{"formula": "Cd3Te2S", "sg": "#157", "case": "carriers: both", "xc": "HSE06 with spin-orbit coupling where it matters, over all directions", "electron band mass [m_e]": 0.13}
{"formula": "Cd2GaF7", "sg": "#62", "case": "carriers: electrons", "xc": "HSE06 with spin-orbit coupling where it matters, over all directions", "electron band mass [m_e]": 0.45}
{"formula": "ordered In0.5Al0.5S", "sg": "#140", "xc": "HSE06 with spin-orbit coupling where it matters, over all directions", "electron band mass [m_e]": 0.15}
{"formula": "fluorite-type BaBr2", "sg": "Fm-3m", "xc": "r2SCAN, without spin-orbit coupling, over all directions", "electron band mass [m_e]": 0.65}
{"formula": "ordered Hg0.2Zn0.8Te", "sg": "#4", "case": "carriers: both", "xc": "HSE06 with spin-orbit coupling where it matters, over all directions", "electron band mass [m_e]": 0.11}
{"formula": "ZnGaF5", "sg": "P-1", "case": "carriers: electrons", "xc": "HSE06 with spin-orbit coupling where it matters, over all directions", "electron band mass [m_e]": 0.48}
{"formula": "ordered Ga0.5Al0.5SiAs", "sg": "#186", "xc": "r2SCAN+rVV10, without spin-orbit coupling, over all directions", "electron band mass [m_e]": 0.36}
{"formula": "Sn5PoTe4", "sg": "#160", "xc": "HSE06 with spin-orbit coupling where it matters, over all directions", "electron band mass [m_e]": 0.10}
{"formula": "Pd5P8S2", "sg": "P21/c", "case": "carriers: electrons", "xc": "HSE06 with spin-orbit coupling where it matters", "electron band mass [m_e]": 0.54}
{"formula": "As2Se3", "sg": "#12", "case": "carriers: electrons", "xc": "HSE06 with spin-orbit coupling where it matters, over all directions", "electron band mass [m_e]": 0.18, "expt.": "As2Se3 (phase not stated): electron mass 0.36 m_e"}
{"formula": "SrPbSe2", "sg": "#141", "case": "carriers: both", "xc": "HSE06 with spin-orbit coupling where it matters", "electron band mass [m_e]": 0.28}
{"formula": "TiSn3O8", "sg": "Pc", "case": "carriers: electrons", "xc": "HSE06 with spin-orbit coupling where it matters, over all directions", "electron band mass [m_e]": 0.44}